Simulation summary

## SbSc2Te (space group P4/mmm), Se-on-Te substitution (SeTe), 1/8 substitution
r2SCAN+SOC results
DOS near EF (about ±0.4 eV): 0.483 states/eV per atom